Calculated properties

crystal & case & functional & remark & result \\
\hline
thermal ALD of HfSi on Si-terminated HfSi(210) (axes b < c < a) from Hf(CH3O)(MeCp)2(CH3), then SiCl4, then H2 & doses: 10 Pa for 2 s then 100 Pa for 10 s then 100 Pa for 10 s, with 5 s purges & a mean-field microkinetic model on optB88-vdW//rev-vdW-DF2 (worse than guessing on published processes) & this model missed its lab check; the model has no sink for the precursor's carbon, so any that stays limits growth; some by-products' volatility is assumed; no growth of HfSi, with solid HfO2 favoured; that may be false, as this functional puts deposition too far uphill & net number of Hf atoms deposited per unit area per cycle at 400 °C 0.00 atoms/nm²; net number of Si atoms deposited per unit area per cycle at 400 °C 0.00 atoms/nm² \\
thermal ALD of HfN on Hf/N-terminated HfN(100) from Hf(N(CH3)2)3Cp, then NH3, then H2 & doses: 10 Pa for 2 s then 100 Pa for 10 s then 100 Pa for 10 s, with 5 s purges & a mean-field microkinetic model on r²SCAN+rVV10//rev-vdW-DF2 (worse than guessing on published processes) & this model missed its lab check; the model lacks some of a nitride's states, so a lack of growth may be false; growth from the precursor alone may be false; the model has no sink for the precursor's carbon, so any that stays limits growth; saturation is unsure, as dense layers rebuild the surface; no growth of HfN, with solid C favoured; that may be false, as this functional puts deposition too far uphill & net number of Hf atoms deposited per unit area per cycle at 300 °C 0.12 atoms/nm²; net number of N atoms deposited per unit area per cycle at 300 °C 0.16 atoms/nm²; net number of Hf atoms deposited per unit area per cycle at 400 °C 0.082 atoms/nm²; net number of N atoms deposited per unit area per cycle at 400 °C 0.11 atoms/nm² \\